Simulation summary

| compound | symmetry | theory | remark | result |
|---|---|---|---|---|
| WNiAl2 | Fm-3m | PBE | - | density of states within about 0.2 eV of the Fermi level 0.826 states/eV per atom; mean Fermi velocity 3.904 10⁵ m/s; Drude plasma energy (mean over directions) 5.556 eV; resistivity times mean free path, ρλ (mean over directions) 7.382 10⁻¹⁶ Ω m² |
| Li<sub>2</sub>SrSnS<sub>4</sub> | No. 121 | PBE+D3 | doubtful | mean electron effective mass 0.72 m_e |